Computed values

[PBEsol] Pb2Cd (space group I4/mmm), on the lattice of Pb2In: avg. NN distance rNN = 3.315 Å, mean Cd-site bond distance (CN = 10) = 3.375 Å
[PBEsol] trigonal Mg2SiO4 (dimagnesium silicate) (space group #164), under biaxial strain of -3% in the (10-10) plane: lowest ω_opt(Γ) (< 0 if imaginary) = 144.1 1/cm
[PET-MAD-S 1.6 (machine-learned potential)] LiCu3Si2 (space group P-3m1): elastic stiffness constant C11 = 88.48 GPa, elastic stiffness constant C12 = 124.7 GPa, elastic stiffness constant C13 = 58.40 GPa, elastic stiffness constant C33 = 179.9 GPa, elastic stiffness constant C44 = 42.02 GPa
[GFN1-xTB (tight binding)] trigonal SnSi5 (space group #156) (remark: without LO-TO splitting): top zone-centre optical mode = 467 1/cm